Calculated properties

formula & space group & case & theory & remark & valence band maximum below the vacuum level [eV] \\
\hline
Na4HgP2 & R-3m & (11-20) surface, 5.0 Å film & HSE06@PBE & - & 3.34 \\
tetragonal Be1 Cu2 I4(101) surface & No. 121 & 5.3 Å film & SG4 & - & 5.21 \\
tetragonal Cr1 Na2 O4(100) surface & No. 121 & 13.8 Å film & optPBE-vdW & - & 6.85 \\
monoclinic As1 Cs1 Zn1(010) surface & No. 12 & 8.3 Å film & r²SCAN & - & 2.47 \\
ScTeI & - & sheet & MS0 & - & 5.48 \\
Ag2GeSTe2 & Cmc21 & (010) surface, 7.3 Å film & r²SCAN & - & 5.41 \\
tetragonal I6 Pd1 Rb2(101) surface & No. 87 & 12.7 Å film & BLYP & - & 5.28 \\
tetragonal Mg1 N2 Zr1(101) surface & No. 141 & 4.0 Å film & r²SCAN & - & 4.36 \\
CaYAuGe & F-43m & (110) surface, 5.0 Å film & r2SCAN+SOC & - & 3.32 \\
Pb2HfRuO6 & I4/m & (100) surface, 11.3 Å film & HSEsol & doubtful: the cell may not be fully relaxed & 5.49 \\
RbAlO2 & I-42d & (110) surface, 15.8 Å film & HSE & - & 5.56 \\
monoclinic As1 Cs1 Cu1(010) surface & No. 12 & 4.1 Å film & r2SCAN+SOC & - & 2.94 \\
InCdTiCl6 & P312 & (11-20) surface, 13.2 Å film & GGA-PBEsol & - & 4.72 \\
rhombohedral Pt1 Se2 & No. 166 & atomically thin sheet, 2 layers & rev-vdW-DF2 & - & 5.46 \\
ZnSnAsSb & Cc & (010) surface, 8.6 Å film & HISS+SOC & - & 5.25 \\
RhTeCl & - & neutral Rh vacancy in a sheet, 36-atom cell & HSE & doubtful & 6.03 \\